orthorhombic calcium indate (Cmcm, orthorhombic); HSE06 hybrid DFT; calculated widest DOS gap near the Fermi level EF: 3.195 eV; calculated ε(lowest unoccupied) − ε(highest occupied): 3.195 eV; vs measured: CaIn2O4 (Pnma): band gap = 3.2 eV (powder, approximate, RuO2-loaded photocatalyst)
Sn3Pt2S10 (C2/m), sheet, 2 layers; rVV10; E_vac − E_CBM: 5.13 eV